Calculated properties

- Sr2TiNbO6 in I4/m: MACE-MPA-0 (machine-learned potential) (remark: without LO-TO splitting) highest zone-center phonon frequency 704 cm-1
- Nb3MoN4 in Pmm2, +3% uniaxial deformation along [010]: DFT-PBEsol density of states within about 0.2 eV of the Fermi level 0.298 states/eV per atom, energy relative to the unstrained cell 19.87 meV/atom, uniaxial stress, positive in tension 20.13 GPa
- PdPt3SiGe3 in Pm, -1.5% biaxial strain in the (001) plane: DFT-r2SCAN density of states within about 0.2 eV of the Fermi level 0.287 states/eV per atom, energy relative to the unstrained cell 5.532 meV/atom, mean in-plane stress, positive in tension -3.455 GPa
- TiCu in P4/nmm, -4.5% biaxial (001) strain at constant perpendicular cell length: DFT (LDA) density of states within about 0.2 eV of the Fermi level 0.524 states/eV per atom, mean Fermi velocity 4.504 10⁵ m/s, energy relative to the unstrained cell 65.25 meV/atom, mean in-plane stress, positive in tension -18.95 GPa
- W2MoN3 in R32, R32 configuration, 67% heteroatomic pairs: DFT-PBEsol density of states within about 0.4 eV of the Fermi level 0.526 states/eV per atom
- In5AlP6 in Pm, (001) in-plane biaxial strain of +2%: PET-MAD-S 1.6+D3(BJ) (machine-learned potential) energy relative to the unstrained cell 8.507 meV/atom, mean in-plane stress, positive in tension 2.726 GPa
- SrPbZrTiO6 in Pmm2: DFT-PBE longest distance from Zr to its first shell of neighbours 2.277 Å
- PbSiCO in P3m1: DFT-PBEsol density of states within about 0.2 eV of the Fermi level 0.451 states/eV per atom
- ordered Si0.5Ge0.5 in Ama2: Tersoff (force field) volume 21 Å³/atom
- SnZrTi2O8 in Pmm2, under 6 GPa pressure: DFT-PBEsol lattice constant a 3.434 Å, lattice constant b 3.458 Å, lattice constant c 10.26 Å, density 5.910 g/cm³, mean distance to the nearest neighbour 1.966 Å, shortest distance from Sn to its first shell of neighbours 2.001 Å
- BiSbSeTe2 in R3m, +1.2% uniaxial deformation along [0001]: PET-MAD-S 1.6+D3(BJ) (machine-learned potential) volume 32 Å³/atom
- RuNi in R-3m: DFT-PBEsol density of states within about 0.2 eV of the Fermi level 1.334 states/eV per atom, mean Fermi velocity 3.613 10⁵ m/s
- Sc4YN5 in I4/mmm: LDA (VWN) theoretical band gap 0.0 eV
- BaMn2As2 in I4/mmm, +1% biaxial (001) strain at constant perpendicular cell length: DFT (LDA) (remark: doubtful) density of states within about 0.2 eV of the Fermi level 0.318 states/eV per atom
- ordered PdGe0.25Si0.75 in Pm: PET-OMat-S (machine-learned potential) bulk modulus 137 GPa
- NiAs-type AlAs: GFN1-xTB (tight binding) (remark: doubtful: it relaxed to a cell whose proportions differ from the given one's by over 8%) lowest optical phonon at the zone centre (negative if imaginary) 113.7 cm⁻¹
- Cd4S2SeTe in Cm, (001) in-plane biaxial strain of -3%: DFT-PBEsol volume 27 Å³/atom
- ordered Ga0.25Al0.75N in P3m1, (0001) in-plane biaxial strain of +1.5%: DFT-PBEsol lattice constant a 3.177 Å, lattice constant c 9.996 Å, density 3.929 g/cm³, mean distance to the nearest neighbour 1.911 Å, shortest distance from N to its first shell of neighbours 1.903 Å, longest distance from N to its first shell of neighbours 1.971 Å
- 2H-SnS2 in P-3m1, -2.4% biaxial strain in the (0001) plane: r²SCAN+D3(BJ) volume 22 Å³/atom
- Ga2AlAs2Sb in I-4m2, (001) in-plane biaxial strain of +1%: PBEsol+D3(BJ) volume 25 Å³/atom
- CoNiGeSi in P21, -3% biaxial strain in the (010) plane: RPBE density of states within about 0.2 eV of the Fermi level 0.461 states/eV per atom
- Zn3CdSn2O8 in Pm, -3.6% uniaxial deformation along [001], cell otherwise fixed: DFT-PBEsol theoretical smallest direct gap 0.861 eV
- tetragonal PbTiO3 in P4mm: DFT-r2SCAN (remark: doubtful: it includes the strain energy of another functional's geometry) energy relative to the R3m structure -9.76 meV/atom
- cubic perovskite SrNbO3 in Pm-3m, -1.5% uniaxial deformation along [110]: DFT-PBEsol (remark: doubtful) density of states within about 0.2 eV of the Fermi level 0.245 states/eV per atom